DFT results

AlZnPdRh in P4mm, tetragonal (+1.5% uniaxial strain along [110]) was studied in PBEsol, where its DOS within ~0.2 eV of E_F equals 0.291 states/eV per atom, its mean magnitude of the group velocity on the Fermi surface equals 6.139 10⁵ m/s, its elastic strain energy equals 2.160 meV atom⁻¹ and its applied uniaxial stress (σ > 0 for tension) equals 3.390 GPa.

Within PBEsol, V4CoAg in P4/mmm is found to have a ΔE_f of 0.07 eV per atom.

Al2Ga3ScN6 in P-4m2, tetragonal was studied in HSE06, where its theoretical electronic band gap equals 3.65 eV.

PtMo3 in P2/m, monoclinic was studied in PBEsol (remark: without LO-TO splitting), where its top zone-centre optical mode equals 222 1/cm.

Within PBEsol, Cu2TaMg in P4/mmm, tetragonal is found to have a C13 of 105.0 GPa, a C33 of 139.5 GPa, a C44 of 93.84 GPa, an intraband plasma frequency ω_p (isotropic average) of 6.431 eV, a bare in-plane plasma frequency ω_p,ab of 6.974 eV and a c-axis Drude plasma frequency of 5.178 eV.

Within HSE06, Zn2TiSi in P4/mmm, tetragonal (+1% biaxial strain in the (001) plane) is found to have a lowest zone-center optical phonon frequency (negative if imaginary) of 153.6 1/cm.

Within LDA, InZnTi2 in P4/mmm, tetragonal is found to have a V/N of 16.1 Å³/atom.

Within PBEsol, magnesium methanide in Fm-3m, cubic (+2.25% biaxial strain in the (110) plane) is found to have a V/N of 13.8 Å³/atom.

paramontroseite vanadium(IV) oxide (+2.4% biaxial strain in the (010) plane) was studied in r²SCAN, where its lowest zone-center optical phonon frequency (negative if imaginary) equals 58.30 1/cm.

Within LDA, Ga2AuZr in P4/mmm, tetragonal is found to have a V/N of 16.7 Å³/atom.

Within rev-vdW-DF2, Al3GaP3Sb in P3m1, trigonal is found to have a theoretical electronic band gap of 0.00 eV.

Within r2SCAN-L, TiZrTaSe6 in P3m1 is found to have a DOS within ~0.2 eV of E_F of 0.390 states/eV per atom.

Within r2SCAN+SOC, GaB in R3m, rhombohedral is found to have a V/N of 12.0 Å³/atom.

Within HSE06, Pb2SnSiO8 in C2/m, monoclinic is found to have an effective mass of electrons of 0.19 m_0.

Within LDA, Al2AsSb in R3m, rhombohedral is found to have a lowest zone-center optical phonon frequency (negative if imaginary) of 57.67 1/cm.

GaIn4P3Sb2 in R3m, rhombohedral (-0.8% biaxial strain in the (11-20) plane) was studied in r2SCANh+SOC, where its elastic strain energy equals 1.592 meV atom⁻¹ and its mean biaxial stress (tension positive) equals -1.107 GPa.

Within mBEEF, KCa2Cd2As3 in R-3m is found to have a ΔE_f of -0.81 eV per atom.

Cd3Hg3S2Se4 in P3m1 was studied in B3LYP, where its V/N equals 29.7 Å³/atom.

Within HSE06, CaBa3Si8 in R32, rhombohedral (remark: doubtful: the gap is so narrow that the bands may be inverted) is found to have a hole effective mass (harmonic mean over directions) of 0.303 m_0.

Sn2Fe9Si in Immm, orthorhombic was studied in HSE12s (remark: doubtful: it relaxed to a cell whose proportions differ from the given one's by over 8%), where its theoretical electronic band gap equals 0.00 eV.

titanium(I) fluoride in R-3m, rhombohedral (-2% biaxial strain in the (0001) plane) was studied in r2SCAN+D3(BJ), where its unit-cell edge length a equals 2.886 angstrom, its lattice parameter c equals 20.89 angstrom, its volumetric mass density equals 4.422 g cm⁻³, its average distance from each atom to its closest neighbor equals 2.078 angstrom, its minimum distance from F to its nearest neighbors equals 2.078 angstrom and its longest F bond length in the first coordination shell equals 2.078 angstrom.

Within optB88-vdW, vulcanite copper(II) telluride (+4.5% biaxial strain in the (001) plane) is found to have a DOS within ~0.2 eV of E_F of 0.572 states/eV per atom, a mean magnitude of the group velocity on the Fermi surface of 4.919 10⁵ m/s and a mean biaxial stress (tension positive) of 1.572 GPa.

Within PBEsol, MgAg2SiSe4 in I-42m (+1.5% uniaxial strain along [001]) is found to have a lowest zone-center optical phonon frequency (negative if imaginary) of 35.18 1/cm.

HfK2H6 in P-62m, hexagonal was studied in PBEsol, where its static ε_r equals 7.1.